Simulation summary

According to r²SCAN+rVV10, Bi2 C42 O3 (space group No. 143) has a net magnetic moment μ of 0.00 μ_B/atom.

At the r2SCAN level, Ba(OH)Cl·H2O (space group P21/m) shows a net magnetic moment μ of 0.00 μ_B/atom.